{"formula": "Ni (nickel)", "case": "diffusion of interstitial He, path: the lowest for long-range travel", "xc": "PBEsol", "remark": "the same calculation in RPBE missed its lab check", "lowest principal value of the saddle's elastic dipole less the ground state's orientation average (positive if it expands the crystal) [eV]": -1.0, "middle principal value of the saddle's elastic dipole less the ground state's orientation average (positive if it expands the crystal) [eV]": -0.5, "highest principal value of the saddle's elastic dipole less the ground state's orientation average (positive if it expands the crystal) [eV]": 0.8}
{"formula": "monoclinic (P21/c) Hf0.5Zr0.5O2 with La on 6.25% of the cation sites, Gd on 6.25% of the cation sites and compensating vacancies on 3.12% of the O sites", "case": "stress-free, one quasi-random Hf14Zr14La2Gd2O62 cell", "xc": "HSE06", "remark": "not checked against measurements", "mean optical permittivity": 4.32}
{"formula": "reaction Mo((CH3)3CN)2(N(CH3)2)2(g) + Si2H6(g) → MoSi2(s) + (CH3)3CNH2(g) + CH3C(CH2)CH3(g) + 2 CH3NCH2(g) + 7/2 H2(g) + 1/2 N2(g)", "xc": "ωB97M-V with measured sublimation enthalpies and rev-vdW-DF2's formation energy of the solid", "remark": "this method missed its lab check", "reaction enthalpy at 298 K [eV]": -1.46}
{"formula": "(2×1)-reconstructed Si(100) surface with each dimer atom capped by a single F", "case": "etch step (*Si)2(*SiF)SiF + Cl2(g) → (*Si)2SiClF + *SiClF (Cl2 breaking the Si-Si dimer bond), A_cell = 1.18 nm²", "xc": "HSE06-D3(BJ)//r2SCAN+rVV10", "remark": "its k-points omit Γ, so the gap may be too wide", "calculated gap of the thin slab with its surface states (before the step) [eV]": 1.88, "highest occupied level of the slab (before the step, relative to vacuum) [eV]": -7.13, "lowest unoccupied level of the slab (before the step, relative to vacuum) [eV]": -5.25, "calculated gap of the thin slab with its surface states (at the transition state) [eV]": 1.70}